Computed values

LDA gives Sr$_{2}$Ag$_{2}$Bi$_{2}$Se$_{3}$S$_{3}$ (Pm) (superlattice with a 1 + 1 repeat) (remark: doubtful: it includes the strain energy of another functional's geometry) an E$_{form}$ of -0.95 eV atom⁻¹.